Simulation summary

Calculations on Sn3ZrO [Pm-3m, no. 221] with rMS-RPBEl yield a density of states within about 0.2 eV of the Fermi level of 0.449 states/eV per atom.
With WC, we obtain for IrNiSi4 [R-3m, no. 166] a density of states within about 0.2 eV of the Fermi level of 0.223 states/eV per atom.
Calculations on Nb3C2N [Immm, no. 71] with DFT (r2SCAN) yield a density of states within about 0.2 eV of the Fermi level of 0.361 states/eV per atom.
With DFT-LDA, we obtain for ZrMoSi [I4/mmm, no. 139] a density of states within about 0.2 eV of the Fermi level of 0.566 states/eV per atom.
Calculations on Na2ScTiS4 [P2/m, no. 10] with PBEsol+U+SOC (remark: doubtful: the run may have ended in a false, metastable or unconverged electronic or spin state) yield a density of states within about 0.2 eV of the Fermi level of 0.384 states/eV per atom.
Calculations on CaMg2Ag4 [I4/mmm, no. 139] with DFT (r2SCAN) (remark: doubtful) yield a density of states within about 0.2 eV of the Fermi level of 0.339 states/eV per atom.
Calculations on FeCoGa [I4mm, no. 107] with WC yield a density of states within about 0.2 eV of the Fermi level of 0.729 states/eV per atom, a mean Fermi velocity of 3.297 10⁵ m/s, a spin polarisation near the Fermi level of -37.94 %, a largest spin moment on one atom of 2.212 μB, a magnetocrystalline anisotropy (positive for an easy axis) of 0.123 meV/atom and a magnetocrystalline anisotropy per volume (positive for an easy axis) of 1.676 MJ/m³.
With DFT (r2SCAN), we obtain for Ru2Al3 [I4/mmm, no. 139] a density of states within about 0.2 eV of the Fermi level of 0.244 states/eV per atom.
Calculations on HfTaSi3C5 [Cm, no. 8] (in the TaTiSi3C5 lattice) with EV93 yield a density of states within about 0.2 eV of the Fermi level of 0.194 states/eV per atom.
With optB88-vdW, we obtain for ScNb2Al4 [I4/mmm, no. 139] a density of states within about 0.2 eV of the Fermi level of 0.476 states/eV per atom.
With BEEF-vdW, we obtain for Pb2NbO4 [I4/mmm, no. 139] a density of states within about 0.2 eV of the Fermi level of 0.427 states/eV per atom.
Calculations on Ir7Pd2 [P-62m, no. 189] with DFT (r2SCAN) yield a density of states within about 0.2 eV of the Fermi level of 1.282 states/eV per atom, a shear modulus (Hill average) of 70.36 GPa, a Young's modulus (Hill average) of 196.4 GPa, an elastic constant C11 of 414.5 GPa, an elastic constant C12 of 340.9 GPa and an elastic constant C13 of 182.8 GPa.